Calculated properties

Within r²SCAN, Ni8Zn3GeSi12 (space group F-43m) is found to have a net spin moment of 0.0 μ_B/atom.
Within r²SCAN+rVV10, K2PbSnBr2Cl4 (space group P21/m) is found to have a net spin moment of 0.0 μ_B/atom.
Fe2Pt3Al (space group Pmmm) was studied in r²SCAN, where its net spin moment equals 1.2 μ_B/atom.
Cu2Pt2Ru3IrO16 (space group Imm2) was studied in r²SCAN (remark: the magnetic order is undecided), where its net spin moment equals 0.1 μ_B/atom.
Within r²SCAN, Mn2Fe7Si3 (space group P-3m1) is found to have a net spin moment of 0.0 μ_B/atom.
Within r²SCAN+D4, beta-germanium diselenide is found to have a net spin moment of 0.0 μ_B/atom.
Within r²SCAN, Sr7Ru2O12 (space group P21212) is found to have a net spin moment of 0.0 μ_B/atom.
Zn15Ni13Co2O30(OH)2 (space group Cm) was studied in r²SCAN+U, where its net spin moment equals 0.0 μ_B/atom.
Within HSE, Rb2SnO3 (space group Cmcm) is found to have a net spin moment of 0.0 μ_B/atom.
V2Mo2O11 (space group C2/m) was studied in r²SCAN, where its net spin moment equals 0.0 μ_B/atom.
Within r²SCAN, Zn3Al3O8 (space group R-3m) is found to have a net spin moment of 0.1 μ_B/atom.
ordered Li3Ba0.5Ca1.5PN4 (space group P-3m1) was studied in r²SCAN, where its net spin moment equals 0.0 μ_B/atom.
Within r²SCAN, Cu3Al (space group Pmmn) is found to have a net spin moment of 0.0 μ_B/atom.
Within r²SCAN, FeBeSi (space group I4mm) is found to have a net spin moment of 0.0 μ_B/atom.
Mn11ScGe11O33(BO3) (space group P1) was studied in HSE (remark: the magnetic order is undecided), where its net spin moment equals 0.1 μ_B/atom.
Within HSE, BaCaHfO4 (space group Pnma) is found to have a net spin moment of 0.0 μ_B/atom.